Task: estimate the PBEsol's harmonic phonons, and in part a learned potential's expansion of a structure that it relaxed and DFT didn't result for hexagonal SrO (strontium oxide) in No. 194.
Answer: zero-point shift of the gap -356 meV, shift of the gap at 300 K from the static crystal's -412 meV and change of the gap with temperature near 300 K -0.466 meV/K